rutile-type osmium dioxide, spin-orbit: if heavy | the Boltzmann equation for a metal (r²SCAN, scaled by Ziman's formula, with PBEsol's spin-orbit correction) | electrical resistivity due to phonon scattering at 77 K in the Ziman approximation, using r2SCAN with any correction for spin-orbit interaction 1.37 μΩ-cm
rhombohedral BiSc$_{2}$S (space group R$\bar{3}$m) | the Boltzmann equation for a metal (r²SCAN, scaled by Ziman's formula, with PBEsol's spin-orbit correction) | electrical resistivity due to phonon scattering at 77 K in the Ziman approximation, using r2SCAN with any correction for spin-orbit interaction 8.59 μΩ-cm